DFT results

Crystal; Space group; Theory; Result
YGa3; P63/mmc; r2SCAN; "avg. Bader vol. (Y) 16.2 Å^3; avg. Bader vol. (Ga) 20.2 Å^3"
ZrCuSi2; I4/mmm; r2SCAN; "avg. Bader vol. (Zr) 13.8 Å^3; avg. Bader vol. (Cu) 12.6 Å^3; avg. Bader vol. (Si) 17.8 Å^3"
Ba5Au5Zn2; C2/m, No. 12; r2SCAN; "avg. Bader vol. (Ba) 28.9 Å^3; avg. Bader vol. (Au) 36.9 Å^3; avg. Bader vol. (Zn) 21.2 Å^3"
K2HgGeBr6; R3, No. 146; r2SCAN+rVV10; "avg. Bader vol. (K) 23.7 Å^3; avg. Bader vol. (Hg) 21.1 Å^3; avg. Bader vol. (Ge) 16.9 Å^3; avg. Bader vol. (Br) 38.7 Å^3"